Calculated properties

| Compound | System | Theory | Remark | Si 2p core-level shift relative to the perfect crystal [eV] |
|---|---|---|---|---|
| hafnon (HfO₄Si) | complex formed by the H interstitial and a vacancy on the O sublattice, charge -3, atom: Si with 1 H at 1.75 Å, 3 O at 1.76 to 1.79 Å and 1 Hf at 2.52 Å, 1.2 Å from the defect | HSE06 ΔSCF on r2SCAN geometries | such values missed their lab check; the frozen core may make Si's shifts 10 to 20% too large | -3.21 |